Calculated properties

[PBEsol on HSE06 geometries] corundum (Al2O3), C on the Al site complexed with Ca on the Al site, charge +1, spin 1/2, about C1 symmetry, nucleus: O with 3 Al at 1.78 to 1.94 Å, 2.2 Å from the atom with the most spin (remark: a lower, rearranged state exists): ¹⁷O Fermi contact term = -49.5 MHz, anisotropic ¹⁷O hyperfine coupling constant b (A∥ = a + 2b) = -42.2 MHz, ¹⁷O quadrupolar coupling constant CQ = 5.63 MHz, ∫(ρ↑ − ρ↓) dV over the atom's Voronoi cell = 0.263 electrons
[HSE06 on r²SCAN geometries] a-In–Ga–Zn–O with cation ratio In:Ga:Zn = 10:1:1, In atom (bonded to 6 O at 2.13 to 2.27 Å), no defects, quench #6 (remark: such values missed their lab check, which had only other elements; a learned potential made the glass): C_Q(¹¹⁵In) = -135 MHz
[r2SCAN meta-GGA] Ge in Fd-3m, ordered alloy with boron at a site fraction x = 1/16 on the germanium sublattice, charge-neutral Ge15B cell with F-43m symmetry, sheared on the (111) plane in the [11-2] direction, remaining stresses relaxed to zero (remark: not checked against measurements; earlier instabilities weren't tested): theoretical shear strength at the first true-stress peak = 6.88 GPa, engineering shear strain at peak shear stress = 26 %, change in ideal shear strength relative to the pure host = 11.1 %
[HSE06 hybrid DFT] GaN, Sc on the Ga site complexed with a vacant Ga site, charge -2, spin 1/2, about C1 symmetry, nucleus: N with 3 Ga at 1.92 to 1.93 Å, with the most spin: ¹⁴N Fermi contact hyperfine constant = 38.1 MHz, nitrogen-14 anisotropic hyperfine parameter (A∥ − a)/2 = 38.9 MHz, quadrupolar coupling constant CQ for nitrogen-14 = 4.15 MHz, electric field gradient asymmetry parameter = 0.03, ∫(ρ↑ − ρ↓) dV over the atom's Voronoi cell = 0.854 electrons, s-orbital spin population in the atom's PAW sphere = 0.024 electrons
[HSE06 (relaxed in HSE06)] interstitial O in amorphous InGaZnO4 of low density (5.53 g/cm³), at a site where it rests at charge 0 as a peroxide ion, with O bonded to Zn at 1.96 Å, In at 2.13 Å, and O bonded to In at 2.18 Å, In at 2.24 Å, In at 2.33 Å (remark: a learned potential made the glass; not checked against measurements, and a related check on crystals missed; the RPA puts such levels lower in energy; one site in one model; includes a lasting rearrangement of the glass): charge-state transition level (0/2-) under the CBM = 0.95 eV
[rev-vdW-DF2//r²SCAN+rVV10] bare rutile TiO2(110), reaction N2H4 → NHNH2* + H* (dissociative adsorption), 1.15 nm² cell (remark: not checked against measurements; sensitive to the slab's thickness): E_ads before reaction (negative = bound) = -1.78 eV, overall reaction energy, from the separated reactants to the product = -1.27 eV
[r²SCAN+rVV10] α-cristobalite SiO2(101) with 4.9 single silanols per nm², band of the Si-O stretch of O bonded to Hf and Si (mixed with the Hf-O stretch of O bonded to Hf and Si; one mode per cell) at the reacting site before the step O-HfCl3* + glycol → O-HfCl2(OCH2CH2OH)* + HCl (earlier: HfCl4 binds at O-H and loses Cl as HCl), 1.6 nm² cell (remark: not checked against measurements): surface-normal component of the infrared intensity per cell = 400 km/mol
[r²SCAN ΔSCF on r²SCAN+rVV10 geometries] 0.25 ML O(fcc)/Ir(111)-(2×2), surface Ir atom (bonded to 9 Ir, and to C of the adsorbate; 1.1 Å below the adsorbate-free surface's top heavy atom) beside intact adsorbed dicobalt hexacarbonyl tert-butylacetylene, adsorbate coverage of 0.98 per nm² (remark: its lab check passed, but had no case like this; at best metastable, as a reacted form is lower): Ir 4f7/2 core-level binding energy (CLBE, Fermi-level reference, aligned to one measured peak) = 60.56 eV, Ir 4f7/2 chemical shift referenced to the substrate's own Ir 4f7/2 line = -0.25 eV, Ir 4f7/2 initial-state shift vs. the substrate line = -0.40 eV, screening component of the substrate-referenced iridium 4f7/2 binding-energy shift = 0.15 eV
[RPBE on r²SCAN+rVV10 geometries] ferroelectric o-phase (Pca21) ZrO2 (111) layer between two grounded Ru (0001) contacts, 6 cation planes thick, hcp Ru strained to fit the film, abrupt single-domain model, polarization counted from cubic fluorite, with 1 O removed for each outermost cation at its top interface (remark: not checked against measurements; such voltages were far off in lab checks, mostly with the wrong sign): Vbi at D = 0 (top electron barrier minus bottom) = -0.30 V
[LAK on r²SCAN geometries] amorphous InGaO_x (In/Ga = 1/2), O atom (bonded to 1 In and 2 Ga; 3.01 Å from the defect) at an O vacancy (charge +2; the missing O was bonded to 1 In and 2 Ga; nearest metals Ga at 2.1 Å, Ga at 2.2 Å, In at 2.9 Å, In at 3.3 Å and Ga at 3.4 Å) (remark: such values missed their lab check; a learned potential made the glass): C_Q(¹⁷O) = 4.47 MHz
[rev-vdW-DF2] bare Mo(110), band of the C-C stretch of C bonded to three C and Ru (mixed with the antisymmetric deformation of CH3 bonded to C; one mode per cell) at the reacting site after the step Ru(dmbd)(CO)3 → Ru(dmbd)(CO)2* + CO* (dmbd = 2,3-dimethylbutadiene), 1.1 nm² cell (remark: such values missed their lab check in r2SCAN+rVV10; the product may have lower forms): band position (harmonic approximation) = 1385 cm^-1
[harmonic transition-state theory on RPBE//rev-vdW-DF2] conversion of adsorbed Ru(cymene)(chd) into adsorbed Ru(cyclo[C(CH(CH2)(CH3))CHCHC(CH3)CHCH])(chd) and adsorbed H on Ru(10-15) precovered with 5.9 CO per square nanometre, 1.69 nm² cell, chd: 1,3-cyclohexadiene, cymene: p-cymene (remark: an adsorbate's ring lies on the surface, and has nearly left its metal; may be too fast, as any rise to the separated fragments isn't counted; the reactant is unbound in this method, so this means little): log10(kf/s⁻¹) at 200 °C = 1.4, log10(kf/s⁻¹) at 300 °C = 3.4, log10(kf/s⁻¹) at 400 °C = 4.8
[DFT (PBEsol)] Cu in Fm-3m, Br adatom on the (100) surface, stepped (9 -1 1) surface without reconstruction, 11.4 Å terraces, step edges parallel to [011], one Br for every 7.6 Å of step, at the terrace center and 4-fold coordinated by terrace Cu (remark: converged only to about 0.04 eV): work function change relative to the clean surface = -0.02 eV
[optB88-vdW//rev-vdW-DF2] MeCpH adsorbed on Si-terminated ZrSi2(021) (axes c < a < b), MeCpH: 1-methylcyclopentadiene (remark: the same calculation in rev-vdW-DF2 missed its lab check on binding energies): harmonic free energy of adsorption at 10 Pa and 200 °C = -0.03 eV, harmonic free energy of adsorption at 10 Pa and 300 °C = 0.27 eV, harmonic free energy of adsorption at 10 Pa and 400 °C = 0.56 eV
[r²SCAN molecular dynamics] bare TiN(100) surface, one impact of a neutral 5 eV H atom, θ = 0°, aim point 0.1 Å from the topmost Ti, impact parameter 0.10 Å to an Ti at depth 0.2 Å and 0.10 Å to an N at depth 2.2 Å, T = 0 K, depth positive below the host's top atom, negative above (remark: one trajectory, not a mean; leaves out the loss to the electrons, which may be larger): total kinetic energy of the slab atoms after 11 fs = 0.25 eV, total kinetic energy of the slab atoms after 52.2 fs = 0.14 eV
[PBEsol on r²SCAN geometries] Ni3Si in Pm-3m, Au interstitial (remark: not checked against measurements; it pushes an atom of Ni off its site): E_sol(Au) vs. bulk Au = 4.67 eV
[DFT (PBEsol)] β-Si3N4(0001) with no adsorbed species, band of the antisymmetric C-H stretch of CH3 bonded to N (the highest in wavenumber of 3 such; one mode per cell) at the reacting site after the step SiMe3(NMe2) → SiMe3* + NMe2*, cell area 1.5 nm² (remark: such values missed their lab check in r2SCAN+rVV10; the product may have lower forms): band position (harmonic approximation) = 3072 cm^-1
[CCSD(T)//ωB97X-D3(BJ)] the gas-phase dissociative ionization e⁻ + 1,2,4,5-C6H2F4 → C6HF4⁺ (SMILES Fc1[c]c(F)c(F)cc1F) + H + 2 e⁻, parent molecule: 1,2,4,5-tetrafluorobenzene (remark: a ground state's spin is unsure): 0 K thermochemical limit for the reaction = 14.60 eV
[HSE06 hybrid DFT] cubic diamond (C), Al substitutional complexed with an O substitutional, charge -2, spin 1/2, about C1 symmetry, nucleus: C with 4 C at 1.53 to 1.55 Å, 2.33 Å from the atom with the most spin: ¹³C hyperfine tensor eigenvalue with the smallest absolute value = 20.5 MHz, principal ¹³C hyperfine coupling constant of intermediate magnitude = 21.3 MHz, largest-magnitude principal value of the ¹³C hyperfine tensor = 26.9 MHz, core spin-polarisation contribution to the ¹³C Fermi contact term = -1.21 MHz
[r2SCAN meta-GGA] Zr at the Ir(111)/β-Si3N4(0001) coincidence interface, solute substitution for Ir at a distance of 0.3 Å from the interface plane, one solute per 1.60 nm², 25:3 surface-cell coincidence, 30° rotation, strain on Si3N4 3.2% and 3.2% (remark: not checked against measurements; an idealized interface, with no sites tried inside the Si3N4): energy change on moving the solute from a substitutional site in bulk Ir to the segregation site = -1.64 eV
[r2SCAN meta-GGA] α-NbO2 in I41/a, Se on the O site, 16f position, CN = 3 (Nb), average neighbour distance 2.04 Å (remark: this charge state isn't settled): r_min(Se–Nb), charge state q = +2 = 2.40 Å, Se dopant offset from the lattice site at q = +2 = 0.13 Å
[r²SCAN on r²SCAN+rVV10 geometries] Pt(111) (clean surface), surface Pt atom (bonded to 9 Pt, and to C of the adsorbate; 0.2 Å above the adsorbate-free surface's top heavy atom; Pt-Pt 2.77 to 2.91 Å, Pt-adsorbate C 1.84 Å) beside reacted Mo(CO)6 (split into C5MoO5 (on Pt) and CO (on Pt)), adsorbate coverage of 0.94 per nm² (remark: other products may be lower): ground-state QTAIM charge of Pt = 0.10 e, Bader charge of Pt with the core hole (hole charge included) = 0.12 e
[r²SCAN+rVV10] borosilicate glass (Si30B8O72 model, Si:B = 15:4), reaction Si-O + HCl → Si-Cl + H-O of one molecule with one Si-O bond, before reaction, molecule next to a 1.62 Å scissile bond chosen as representative, where the attacked silicon has 4 O ligands and the leaving oxygen binds 2 Si at 151° to the bond (remark: the glass is a bond-switching model): Bader charge on the attacked Si atom = 3.26 e, Bader charge of the leaving oxygen = -1.64 e, net atomic charge of the molecule's Cl from Bader analysis = -0.35 e, partial charge (Bader) on the transferred H = 0.34 e
[ωB97M-V/C-PCM//B3LYP-D4] the aqueous cleavage of the Si-H bond of SiH-H on an edge of a ten-atom cage cut from silicon and capped with H, as on a (100) face (a cluster model of silicon) by acid hydrolysis with H3O⁺, 3 further explicit waters, etchant at 1 mol/L, direct path with no adduct (remark: this method missed its lab check; probably too high, as the hydronium must stay beside the bond): Gibbs free energy of activation ΔG‡ at 25 °C for the greatest climb from the reactants or any previously reached minimum = 140.6 kJ mol⁻¹, log10 of the reaction rate per bond in 1/s from the Eyring equation at 25 °C with 1 M etchant = -11.8